Calculated properties

DFT-PBEsol gives cerium-doped HfO2, antipolar orthorhombic phase (Pbca), dopant concentration 3.12% of cation sites (zero stress, one Hf31CeO64 special quasirandom structure (SQS)) (remark: not checked against measurements) an energy relative to the polar Pca21 phase of -15.0 meV per formula unit.

rev-vdW-DF2//r2SCAN+rVV10 predicts that the etch reaction AlF3(s) + 2 Hdmae(g) → AlF(dmae)2(g) + 2 HF(g) (dmae = 2-dimethylaminoethoxide) of AlF3 bulk (space group R-3c) (remark: only r2SCAN+rVV10 has a lab check's verdict) has an overall reaction energy per atom removed of 1.96 eV.

optB88-vdW//rev-vdW-DF2 predicts that SiF adsorbed on Mo(321) (remark: the same calculation in rev-vdW-DF2 missed its lab check) has a formation energy (against HF(g), SiH4(g) and H2(g)) of -2.91 eV.

DFT-PBEsol gives randomly distributed Si_Ru substitutional defects in Ru (space group No. 194) (6.2 defects per 100 lattice sites) a density of 12.1 g/cm³ and a volume change from the perfect crystal with as many sites (uncertain by 0.5 points or more) of -0.3 %.

r2SCAN+rVV10 predicts that Te-doped polar orthorhombic HfO2 (Pca2₁) with Te on 3.12% of cation sites (stress-free, single Hf31TeO64 special quasirandom structure, collective polarization reversal through the Pbcm intermediate with oxygen crossing the cation planes) has a mean travel of the anions relative to the cations of 0.698 Å and an effective charge of an anion over its travel of -2.07 e.

HISS gives H interstitial in low-density amorphous InGaZnO4 (4.75 g/cm³) (remark: a learned potential made the glass; not checked against measurements) a standard deviation over sites of the lowest single-hop barrier (charge +1, the proton moves to another O) of 0.29 eV.

rev-vdW-DF2//r2SCAN+rVV10 predicts that the reaction PC4H11O3* → PC4H10O2* + HO* at a full inhibitor layer of butylphosphonic acid (bound by BuPO3H2 → PC4H10O3* + ½ H2; 5.4 per nm²) on clean (110) facet of W (A = 1.48 nm² per cell) (remark: r2SCAN+rVV10 missed its lab check on layers' densities and losses; an unconfirmed saddle; other bonds change too; the initial surface has a lower form) has an activation barrier of 0.52 eV.

r2SCAN+rVV10 gives a slab model of the orthorhombic Pca21 HfO2 (111) surface (free-standing, 5 cation layers) (c-axis polarization, 1 HF added to each side of the slab, in-plane cell area 45 Å²) (remark: not checked against measurements) a mean bond length of O bound to 4 cations (at the polarization's negative face) of 2.18 Å, a mean Bader charge of O bound to 4 cations (at the polarization's negative face) of -1.33 e, a mean bond length of OH bound to 2 cations (at the polarization's negative face) of 2.14 Å and a mean Bader charge of OH bound to 2 cations (at the polarization's negative face) of -0.66 e.

rev-vdW-DF2 gives W-doped Ru(0001)/bilayer graphene coincidence interface (solute coverage of one atom per 0.82 nm², surface unit cells matched 13:16, relative rotation 13.9°, -1% and -1% strain on graphene) (remark: not checked against measurements; an idealized interface, with no sites tried inside the graphene) a segregation energy from a substitutional site in bulk Ru (negative if bound) (most stable site) of -0.36 eV.

r2SCAN on r2SCAN+rVV10 geometries predicts that a C atom (bonded to 3 H and N; C-N 1.46 Å; one of 8 alike) of intact adsorbed Ta(NMe2)5 on O-covered Ir(111) (0.25 ML, fcc sites, 2×2) (surface coverage 0.98 nm⁻²) (remark: at best metastable, as a reacted form is lower) has a Bader charge of C (ground state) of 0.39 e, a Bader charge of C (with the core hole, counting its charge) of -0.73 e, an adsorbate's gain of Bader electrons with the core hole (which overstates the charge transfer) of 0.52 and a range of the initial-state C 1s shifts over the like atoms (highest less lowest) of 0.47 eV.

HSE06 on r2SCAN+rVV10 geometries predicts that m-HfO2 (P21/c) with Ce on 6.25% of cation sites, layered dopant ordering in contiguous cation planes normal to the polar-phase c axis (Hf30Ce2O64 cell at its equilibrium lattice parameters) (remark: not checked against measurements) has an energy relative to the polar Pca21 phase of -53.9 meV per formula unit.

r2SCAN+rVV10 predicts that Pca2_1 Hf0.5Zr0.5O2:(Y,Ga) with 6.25% Y and 6.25% Ga on the cation sublattice and 3.12% charge-compensating V_O on the O sublattice (zero stress, one Hf14Zr14Y2Ga2O62 special quasirandom structure (SQS)) has a density of 7.823 g/cm³ and an effective polar phonon frequency of 290 cm-1.

DFT-PBEsol predicts that A15 Nb3Os (r²SCAN geometry) has a mean Fermi velocity of 4.68 ×10⁵ m/s.

scalar-relativistic r2SCAN gives an isolated neutral Li–Tl atom pair (lowest state identified, negative values mean the thallium end is negative) a dipole moment (0.125 Å apart) of -0.27 D, a dipole moment (0.15 Å apart) of -0.29 D, a dipole moment (0.2 Å apart) of -0.40 D, a dipole moment (0.25 Å apart) of -0.61 D, a dipole moment (0.3 Å apart) of -0.82 D and a dipole moment (0.35 Å apart) of -0.90 D.

transition-state theory on rev-vdW-DF2//r2SCAN+rVV10 predicts that the reaction Mo(NMe2)4 → Mo(NMe2)3* + NMe2* (with one of the surface's OH pulled off it and onto the Mo in the product's settled form, so that the unit has no bond to the surface; Mo(NMe2)4 = tetrakis(dimethylamido)molybdenum) on a-Al2O3 with an OH site density of 7.2 sites/nm² (A = 1.11 nm², P = 10 Pa) (remark: this method missed its lab check on sticking probabilities; a higher saddle may lie on the way; a lower, reacted state exists; a product has no bond to the surface, and might desorb; a structure isn't fully relaxed; crowded by its periodic images; one patch of a glass that a learned potential made; other bonds change too; the product can fall back, so it assumes a further step that takes 1 s; the slab has a lower form; with estimated vibrations) has a log10 of the net rate per site in s⁻¹, ignoring competing reactions (150 °C) of -13.4, a log10 of the net rate per site in s⁻¹, ignoring competing reactions (250 °C) of -14.4, a log10 of the net rate per site in s⁻¹, ignoring competing reactions (350 °C) of -15.0 and a log10 of the net rate per site in s⁻¹, ignoring competing reactions (450 °C) of -15.5.

ωB97M-V//ωB97X-D3(BJ) predicts that the gas-phase ion-pair formation e⁻ + Co(C2H4) → Co⁻ + C2H4⁺ + e⁻ (remark: not checked against measurements; unsure, as CCSD(T) disagrees; a ground state's spin is unsure; spin-contaminated) has a thermochemical threshold energy at 0 K of 10.04 eV.